Calculated properties

Calculations on the Cl-for-O substitution in amorphous Ga-Zn oxide with 1 Ga to every 5 Zn (at an O site originally bonded to Zn at 1.82 Å, Zn at 2.05 Å, Zn at 2.12 Å, Zn at 2.18 Å) with r2SCAN meta-GGA (remark: a learned potential made the glass; not checked against measurements; one site in one model; includes a lasting rearrangement of the glass) yield a reaction energy ΔE for V_O (charge 0) + ½Cl2 → filled site (charge +1) with E_F at the conduction band minimum (negative if favourable) of -3.28 eV and a reaction energy ΔE for V_O (charge +2) + ½Cl2 → filled site (charge +1) with E_F at the conduction band minimum (negative if favourable) of -3.22 eV.
Calculations on the Cl-for-O substitution in amorphous In-Zn oxide with 1 In to every 5 Zn (at an O site originally bonded to Zn at 1.96 Å, Zn at 1.99 Å, Zn at 2.01 Å, Zn at 2.09 Å) with r2SCAN meta-GGA (remark: a learned potential made the glass; not checked against measurements; one site in one model) yield a reaction energy ΔE for V_O (charge 0) + ½Cl2 → filled site (charge +1) with E_F at the conduction band minimum (negative if favourable) of -2.82 eV and a reaction energy ΔE for V_O (charge +2) + ½Cl2 → filled site (charge +1) with E_F at the conduction band minimum (negative if favourable) of -1.90 eV.